Calculated properties

YScAlN3 (P3m1) / PBE / calculated largest spacing between adjacent energy levels near the Fermi level: 0.366 eV / calculated HOMO-LUMO gap: 0.366 eV
1T-lithium titanium disulfide (P-3m1), (10-10) face, 14.7 Å film / PET-OMat-S (machine-learned potential) / surface energy per unit area: 0.55 J m⁻²
TiNbN2 (I4_1/amd), (0 0 1) face, 4.3 Å film / r2SCAN / calculated electronic band gap: 0.00 eV
barium metatantalate (BaTa2O6) (Pbam) / PBEsol / cell volume per atom: 13.8 A^3/atom